Relaxed structures from a DFT study of a free-standing (10-10) film of 10 cation layers cut from α (corundum, R-3c) Ga2O3; indexed on a 5.0 × 5.0 × 13.4 Å cell, bare

They can include metastable forms, forms that only their symmetry keeps from distorting, and reference structures, such as a clean host or a free molecule. Many lattices were held, and may come from another functional. Learned potentials proposed many of the starting structures, and made any amorphous part.

A film (40 Ga and 60 O atoms), relaxed in r2SCAN+rVV10:
100
Lattice="4.9907 0 0 0 13.4373 0 0 0 27.5" pbc="T T F"
O 3.981 3.298 6.994
O 1.007 10.016 6.994
O 1.424 5.714 7.084
O 3.564 12.432 7.084
O 0.651 0.977 7.37
O 4.338 7.695 7.37
Ga 2.549 4.233 7.468
Ga 2.439 10.952 7.468
Ga 2.315 0.313 7.556
Ga 2.674 7.032 7.556
Ga 4.866 2.535 8.446
Ga 0.122 9.254 8.446
Ga 0.153 6.412 8.642
Ga 4.835 13.131 8.642
O 3.41 5.559 8.671
O 1.578 12.278 8.671
O 3.417 1.137 8.772
O 1.591 3.337 8.8
O 1.571 7.856 8.772
O 3.397 10.055 8.8
O 0.708 1.108 10.029
O 4.281 7.827 10.029
O 3.955 3.351 10.112
O 1.033 10.07 10.112
Ga 2.395 1.973 10.189
Ga 2.547 4.78 10.239
O 0.827 5.592 10.24
Ga 2.593 8.692 10.188
Ga 2.441 11.499 10.239
O 4.161 12.31 10.241
O 1.731 3.372 11.472
Ga 4.983 4.161 11.545
O 3.257 10.09 11.472
Ga 0.005 10.879 11.546
Ga 4.954 0.314 11.578
O 3.531 5.598 11.629
Ga 0.035 7.033 11.578
O 1.458 12.317 11.629
O 3.209 1.123 11.735
O 1.78 7.842 11.734
O 0.798 5.605 12.875
O 4.191 12.324 12.875
O 0.961 1.124 13.035
Ga 2.501 2.532 13.043
O 4.029 7.843 13.035
Ga 2.488 9.251 13.043
O 4.242 3.361 13.14
Ga 2.528 6.434 13.062
O 0.747 10.08 13.14
Ga 2.461 13.152 13.062
O 3.242 1.132 14.36
Ga 0.033 4.782 14.437
O 1.747 7.851 14.36
Ga 4.957 11.5 14.437
Ga 4.984 1.963 14.457
O 1.533 3.37 14.464
Ga 0.006 8.682 14.457
O 3.457 10.088 14.464
O 3.293 5.607 14.624
O 1.696 12.325 14.624
O 4.276 3.369 15.765
O 0.714 10.088 15.765
Ga 2.531 4.177 15.922
O 1.036 5.612 15.871
Ga 2.458 10.896 15.922
O 3.954 12.331 15.871
Ga 2.501 0.33 15.954
O 0.762 1.12 16.027
Ga 2.488 7.049 15.954
O 4.227 7.838 16.027
Ga 0.099 2.517 17.311
O 3.323 5.617 17.259
Ga 0.052 6.43 17.262
Ga 4.891 9.235 17.311
O 1.666 12.335 17.259
Ga 4.937 13.148 17.262
O 3.529 1.139 17.388
O 1.46 7.858 17.388
O 1.786 3.382 17.471
O 3.204 10.1 17.471
O 0.902 1.151 18.7
O 4.067 3.352 18.727
O 4.088 7.87 18.7
O 0.922 10.071 18.727
O 0.915 5.648 18.829
O 4.074 12.366 18.829
Ga 2.648 4.795 18.858
Ga 2.341 11.513 18.858
Ga 2.618 1.954 19.054
Ga 2.372 8.673 19.054
Ga 0.179 4.175 19.945
Ga 4.811 10.893 19.945
Ga 4.935 0.255 20.032
Ga 0.055 6.973 20.032
O 1.843 3.511 20.13
O 3.147 10.23 20.13
O 3.92 5.493 20.417
O 1.069 12.211 20.417
O 3.504 1.192 20.506
O 1.486 7.91 20.506

A film (40 Ga and 60 O atoms), relaxed in r2SCAN+rVV10:
100
Lattice="4.9907 0 0 0 13.4373 0 0 0 28.5" pbc="T T F"
O 2.987 2.649 7.003
O 0.953 10.193 7.409
O 1.332 5.663 7.539
O 3.451 12.724 7.544
Ga 2.511 1.005 7.754
Ga 2.315 4.083 7.83
O 4.284 7.681 7.799
Ga 2.344 11.201 7.94
O 0.666 1.091 8.036
Ga 2.648 6.938 7.983
Ga 0.076 9.321 8.784
O 3.445 5.361 8.952
Ga 4.792 13.029 8.993
Ga 0.106 6.434 9.099
O 1.541 7.86 9.138
O 3.367 10.141 9.162
O 1.514 12.3 9.232
O 3.455 1.188 9.391
Ga 0.048 2.314 9.428
O 1.606 3.397 9.42
O 4.196 7.77 10.43
O 0.997 10.028 10.541
Ga 2.536 8.715 10.576
O 0.797 1.162 10.729
O 4.006 3.357 10.702
Ga 2.542 4.761 10.66
O 0.831 5.63 10.705
Ga 2.416 11.546 10.708
O 4.161 12.336 10.721
Ga 2.493 1.949 10.849
O 3.236 10.08 11.881
O 1.77 3.4 12.046
Ga 0.013 7.043 11.989
Ga 4.98 10.85 11.962
Ga 0.019 4.193 12.142
O 3.521 5.59 12.068
Ga 4.974 0.253 12.151
O 1.757 7.832 12.159
O 1.46 12.301 12.16
O 3.259 1.118 12.35
O 0.769 5.595 13.396
O 4.173 12.304 13.37
Ga 2.512 6.415 13.501
O 4.009 7.827 13.453
Ga 2.481 9.242 13.464
O 0.966 1.118 13.612
Ga 2.496 2.546 13.639
O 0.736 10.057 13.563
Ga 2.464 13.156 13.607
O 4.243 3.365 13.712
O 1.748 7.826 14.792
O 3.231 1.134 14.94
Ga 0 8.646 14.864
O 3.462 10.073 14.891
Ga 4.959 11.473 14.895
Ga 4.976 1.947 15.039
Ga 0.016 4.775 15.003
O 1.514 3.364 15.05
O 3.264 5.596 15.108
O 1.677 12.325 15.133
O 0.763 10.074 16.153
O 4.252 3.358 16.345
O 3.956 12.328 16.343
O 1.025 5.6 16.435
Ga 2.514 6.997 16.362
Ga 2.478 10.938 16.351
Ga 2.485 0.34 16.54
Ga 2.508 4.147 16.515
O 4.265 7.79 16.457
O 0.741 1.111 16.622
Ga 4.988 9.241 17.654
O 3.325 5.562 17.798
Ga 0.046 6.429 17.843
O 1.51 7.834 17.801
O 3.293 10.029 17.773
O 1.666 12.294 17.781
Ga 4.911 13.083 17.795
Ga 0.04 2.476 17.928
O 3.492 1.164 17.962
O 1.701 3.421 18.075
O 4.101 7.795 19.083
Ga 2.543 8.878 19.074
O 0.96 10.005 19.111
O 0.872 1.052 19.341
O 4.01 12.33 19.271
O 4.036 3.333 19.365
Ga 2.601 4.759 19.405
Ga 2.297 11.6 19.509
O 0.949 5.831 19.551
Ga 2.571 1.873 19.718
Ga 0.151 4.253 20.52
O 3.161 10.101 20.467
Ga 4.839 13.429 20.562
O 1.788 3.512 20.705
Ga 4.812 7.11 20.673
Ga 0.016 10.187 20.747
O 3.827 5.53 20.964
O 0.956 11.906 20.958
O 3.448 1.001 21.093
O 0.496 8.544 21.497

A film (40 Ga and 60 O atoms), relaxed in r2SCAN+rVV10:
100
Lattice="4.9907 0 0 0 13.4373 0 0 0 28" pbc="T T F"
O 2.988 2.669 6.988
O 0.947 10.193 7.41
O 1.328 5.686 7.528
O 3.443 12.73 7.528
Ga 2.508 1.019 7.726
Ga 2.311 4.104 7.812
O 4.277 7.705 7.81
Ga 2.335 11.211 7.93
O 0.663 1.095 8.007
Ga 2.639 6.961 7.983
Ga 0.069 9.339 8.797
O 3.438 5.381 8.944
Ga 4.785 13.04 8.981
Ga 0.098 6.452 9.102
O 1.536 7.873 9.149
O 3.356 10.161 9.17
O 1.503 12.303 9.223
O 3.452 1.195 9.361
Ga 0.043 2.325 9.395
O 1.598 3.408 9.394
O 4.191 7.785 10.442
Ga 2.539 4.777 10.647
Ga 2.526 8.72 10.591
O 0.986 10.034 10.552
O 0.79 1.167 10.696
O 4 3.369 10.667
O 0.826 5.639 10.695
Ga 2.411 11.543 10.693
O 4.153 12.345 10.715
Ga 2.485 1.956 10.813
O 3.227 10.087 11.896
O 1.768 3.408 12.009
Ga 0.001 7.061 12.007
Ga 4.972 10.856 11.982
Ga 4.965 0.252 12.118
Ga 0.021 4.211 12.093
O 3.513 5.606 12.059
O 1.451 12.297 12.145
O 1.747 7.849 12.173
O 3.252 1.116 12.312
O 0.768 5.614 13.361
O 4.17 12.301 13.371
Ga 2.508 6.432 13.508
O 3.998 7.845 13.477
Ga 2.464 9.253 13.482
O 0.969 1.112 13.568
Ga 2.5 2.543 13.59
O 0.719 10.068 13.595
Ga 2.455 13.142 13.585
O 4.246 3.369 13.658
O 1.722 7.845 14.812
O 3.237 1.133 14.892
Ga 0.013 4.786 14.944
Ga 4.97 8.668 14.911
O 3.432 10.074 14.926
Ga 4.943 11.476 14.918
Ga 4.979 1.96 14.971
O 1.52 3.376 14.987
O 3.269 5.614 15.091
O 1.678 12.311 15.127
O 0.696 10.077 16.231
O 4.262 3.375 16.276
Ga 2.519 4.184 16.434
O 1.018 5.619 16.363
Ga 2.464 7.052 16.41
Ga 2.443 10.886 16.396
O 3.939 12.317 16.359
Ga 2.485 0.325 16.471
O 0.749 1.117 16.541
O 4.206 7.835 16.492
O 3.304 5.615 17.743
Ga 0.082 2.513 17.821
Ga 0.029 6.438 17.751
Ga 4.874 9.234 17.777
O 1.649 12.334 17.752
Ga 4.916 13.137 17.751
O 3.517 1.135 17.899
O 1.443 7.86 17.856
O 3.185 10.093 17.946
O 1.769 3.385 17.978
O 0.89 1.156 19.21
O 4.049 3.352 19.234
O 4.073 7.864 19.168
O 0.902 10.07 19.197
Ga 2.63 4.797 19.348
O 0.899 5.653 19.317
Ga 2.319 11.513 19.348
O 4.055 12.361 19.32
Ga 2.354 8.673 19.516
Ga 2.601 1.956 19.569
Ga 0.164 4.186 20.44
Ga 4.793 10.883 20.423
Ga 4.918 0.248 20.526
Ga 0.036 6.982 20.515
O 1.827 3.522 20.634
O 3.129 10.22 20.606
O 3.902 5.505 20.904
O 1.052 12.199 20.901
O 3.488 1.18 21.012
O 1.467 7.924 20.979
